DFT results

formula & theory & remark & result \\
\hline
Mg(0001) deposited on SrTiN$_2$(001) & r2SCAN+rVV10 & this method failed a lab check: work of separation & ideal work of separation 0.76 J/m^2 \\
Pbam Bi2Al4O9(010) on F-43m ScPdSb(110) & r2SCAN+rVV10 & - & ideal work of separation 0.72 J/m^2; shortest distance across the interface 1.87 Å; interfacial dipole shift -0.09 eV \\
Cu(111) on TiO2(110) (brookite structure) & r2SCAN+rVV10 & this method failed a lab check: a work of adhesion's change between two substrates & ideal work of separation 0.77 J/m^2; min(W$_{sep}$, 2γ_metal) 0.77 J/m^2; wetting angle θ 126 deg \\
CdCl$_2$(0001) deposited on CdO(100) & r2SCAN+rVV10 & - & ideal work of separation 0.35 J/m^2; shortest distance across the interface 2.98 Å; interfacial dipole shift -0.41 eV \\
Sb(0001) on top of rutile-type ZnF$_2$(100) & r2SCAN+rVV10 & this method failed a lab check: a work of adhesion's change between two substrates & ideal work of separation 0.22 J/m^2; min(W$_{sep}$, 2γ_metal) 0.22 J/m^2; wetting angle θ 105 deg \\
Ta$_3$AlC$_2$(0001) deposited on Na$_2$Se(111) & r2SCAN+rVV10 & this method failed a lab check: work of separation & ideal work of separation 0.92 J/m^2 \\
P63/m Nb3Te4(10-10) on Pna21 MgSiN2(010) & r2SCAN+rVV10 & this method failed a lab check: work of separation & ideal work of separation 1.06 J/m^2 \\
Cu$_2$CdSiSe$_4$(010) deposited on BaZnOS(001) & r2SCAN+rVV10 & - & ideal work of separation 0.49 J/m^2; shortest distance across the interface 2.26 Å; interfacial dipole shift 0.67 eV \\
Pd(111) on top of sinoite-type Si$_2$N$_2$O(010) & r2SCAN+rVV10 & this method failed its lab check & ideal work of separation 2.10 J/m^2; min(W$_{sep}$, 2γ_metal) 2.10 J/m^2; wetting angle θ 84 deg \\
Er(0001) deposited on NbRh$_3$(111) & r2SCAN+rVV10 & - & ideal work of separation 4.23 J/m^2; shortest distance across the interface 2.59 Å; work function difference (film minus the substrate) -1.67 eV \\
La$_2$O$_2$Se(0001) deposited on ZnSiO$_3$(100) & r2SCAN+rVV10 & - & ideal work of separation 1.33 J/m^2; shortest distance across the interface 1.87 Å; interfacial dipole shift -0.37 eV \\
TlInSe$_2$(100) deposited on SrUO$_4$(01$\bar{1}$2) & r2SCAN+rVV10 & - & ideal work of separation 0.40 J/m^2; shortest distance across the interface 2.50 Å; interfacial dipole shift 0.84 eV \\
InGaN$_2$(100) [wurtzite (11-20)] deposited on perovskite CaSnO$_3$(010) & r2SCAN+rVV10 & - & ideal work of separation 3.10 J/m^2; shortest distance across the interface 2.10 Å; interfacial dipole shift -0.33 eV \\
bilayer La$_2$I$_5$ & r2SCAN+rVV10 & - & W$_{sep}$ 0.22 J/m^2; interlayer shear stiffness 15.0 GPa/nm; vertical separation Δz from the lower layer's top atom to the upper layer's bottom atom 1.748 Å \\
Fm-3m LaSe(100) on Pnma Mg2SiO4(100) & r2SCAN+rVV10 & this method failed a lab check: work of separation & ideal work of separation 0.73 J/m^2 \\
Al(110) deposited on AlF$_3$(10$\bar{1}$4) & r2SCAN+rVV10 & this method failed a lab check: work of separation & ideal work of separation 0.59 J/m^2 \\
Al(111) on YF3(010) (β-YF3 structure) & r2SCAN+rVV10 & this method failed a lab check: a work of adhesion's change between two substrates & ideal work of separation 0.27 J/m^2; min(W$_{sep}$, 2γ_metal) 0.27 J/m^2; wetting angle θ 138 deg \\
Lu(0001) deposited on cubic ZrO$_2$(111) & r2SCAN+rVV10 & this method failed a lab check: work of separation & ideal work of separation 2.47 J/m^2 \\
CuAl(001) deposited on CsO(011) & r2SCAN+rVV10 & this method failed a lab check: work of separation & ideal work of separation 0.45 J/m^2 \\
Fm-3m Pb(110) on Fm-3m CoO(100) & r2SCAN+rVV10 & this method failed a lab check: work of separation & ideal work of separation 0.68 J/m^2 \\
BP(110) deposited on AlP(110) & r2SCAN+rVV10 & - & ideal work of separation 1.84 J/m^2; shortest distance across the interface 1.96 Å; interfacial dipole shift 0.90 eV \\
Cr$_3$Si(100) deposited on ZnP$_2$(001) & r2SCAN+rVV10 & this method failed a lab check: work of separation & ideal work of separation 2.45 J/m^2 \\
I-42d AgAlTe2(110) on R-3 BaSnF6(01-12) & r2SCAN+rVV10 & - & ideal work of separation 0.44 J/m^2; shortest distance across the interface 1.78 Å; interfacial dipole shift 0.00 eV \\
Fd-3m YRh2(111) on P-6m2 InSe(0001) & r2SCAN+rVV10 & this method failed a lab check: work of separation & ideal work of separation 1.77 J/m^2 \\
SrCN$_2$(01$\bar{1}$2) deposited on TiO$_2$(112) (I4$_1$/amd) & r2SCAN+rVV10 & - & ideal work of separation 0.75 J/m^2; shortest distance across the interface 2.05 Å; interfacial dipole shift -2.17 eV \\
Fm-3m Li2S(111) on Fm-3m Rb2PtCl6(111) & r2SCAN+rVV10 & - & ideal work of separation 0.36 J/m^2; shortest distance across the interface 2.60 Å; interfacial dipole shift -0.14 eV \\
Im-3m Nb(111) on P-1 In4Sn3O12(001) & r2SCAN+rVV10 & this method failed a lab check: work of separation & ideal work of separation 3.83 J/m^2 \\
F-43m ZnSe(110) on P63/mmc MoSe2(0001) & r2SCAN+rVV10 & - & ideal work of separation 0.24 J/m^2; shortest distance across the interface 3.54 Å; interfacial dipole shift 0.02 eV \\
Co$_2$AlSi$_2$(11$\bar{2}$0) deposited on Sc$_3$InN(100) & r2SCAN+rVV10 & - & ideal work of separation 2.77 J/m^2; shortest distance across the interface 1.97 Å; work function difference (film minus the substrate) 1.63 eV \\
HfC(100) deposited on Pd$_2$Si(0001) & r2SCAN+rVV10 & - & ideal work of separation 2.77 J/m^2; shortest distance across the interface 1.88 Å; work function difference (film minus the substrate) -0.43 eV \\
TmNiSb(110) deposited on K$_3$Bi(10$\bar{1}$0) & r2SCAN+rVV10 & - & ideal work of separation 0.69 J/m^2; shortest distance across the interface 2.79 Å; interfacial dipole shift 2.18 eV \\
Ge$_2$Sb$_2$Te$_5$(0001) deposited on GeSb$_2$Te$_4$(0001) & r2SCAN+rVV10 & - & ideal work of separation 0.34 J/m^2; shortest distance across the interface 3.89 Å; interfacial dipole shift -0.01 eV \\